First-principles data

cubic CdZn3Te4 in P-43m was studied in r2SCAN, where its electronic contribution to the dielectric constant from r2SCAN equals 7.78.
LaCuOS in P4/nmm was studied in r2SCAN, where its electronic contribution to the dielectric constant from r2SCAN equals 6.65.
Co3InSnS2 in R-3m was studied in r2SCAN, where its electronic contribution to the dielectric constant from r2SCAN equals 30.37.
tetragonal CdIn2GeN4 in I-42m was studied in r2SCAN, where its electronic contribution to the dielectric constant from r2SCAN equals 7.73.
Within r2SCAN, tetragonal Cu2InGaTe4 in I-4 is found to have an electronic contribution to the dielectric constant from r2SCAN of 11.75.
monoclinic GeSeS in P21/c was studied in r2SCAN, where its electronic contribution to the dielectric constant from r2SCAN equals 5.59.
Within r2SCAN, trigonal LiBi9Si6O26 in P3 is found to have an electronic contribution to the dielectric constant from r2SCAN of 4.38.
Cd2ZnSe2S in Cmc21 was studied in r2SCAN, where its electronic contribution to the dielectric constant from r2SCAN equals 6.06.
trigonal Ba2TeBr2 in P-3m1 was studied in r2SCAN, where its electronic contribution to the dielectric constant from r2SCAN equals 3.92.
rhombohedral BiZnO3 in R3 was studied in r2SCAN, where its electronic contribution to the dielectric constant from r2SCAN equals 6.44.
Within r2SCAN, monoclinic Ba3Pb2MgO8 in Pm is found to have an electronic contribution to the dielectric constant from r2SCAN of 4.32.
Within r2SCAN, triclinic CNSOF5 in P-1 is found to have an electronic contribution to the dielectric constant from r2SCAN of 2.09.
PbGe2I6 in R-3m was studied in r2SCAN, where its electronic contribution to the dielectric constant from r2SCAN equals 6.74.
Within r2SCAN, Al2Si4O10(O2) in P-1 is found to have an electronic contribution to the dielectric constant from r2SCAN of 2.41.
Within r2SCAN, orthorhombic Hg3Zn2Se4S in Imm2 is found to have an electronic contribution to the dielectric constant from r2SCAN of 9.81.
orthorhombic CsLaZnTe3 in Cmcm was studied in r2SCAN, where its electronic contribution to the dielectric constant from r2SCAN equals 5.84.
Within r2SCAN, triclinic Ti4SnO10 in P-1 is found to have an electronic contribution to the dielectric constant from r2SCAN of 6.04.
C4P2F12 in P-1 was studied in r2SCAN, where its electronic contribution to the dielectric constant from r2SCAN equals 2.28.
Within r2SCAN, ScVO4 in P2/c is found to have an electronic contribution to the dielectric constant from r2SCAN of 6.02.
Within r2SCAN, triclinic Ag2HgSnTe3S in P1 is found to have an electronic contribution to the dielectric constant from r2SCAN of 11.54.
triclinic TlCu7Ga8O16 in P1 was studied in r2SCAN, where its electronic contribution to the dielectric constant from r2SCAN equals 4.99.
tetragonal Ag2HgSiSe4 in I-42m was studied in r2SCAN, where its electronic contribution to the dielectric constant from r2SCAN equals 9.09.
tetragonal SrCaS2 in P4/mmm was studied in r2SCAN, where its electronic contribution to the dielectric constant from r2SCAN equals 4.43.
orthorhombic CdZn4Te4Se in Imm2 was studied in r2SCAN, where its electronic contribution to the dielectric constant from r2SCAN equals 7.56.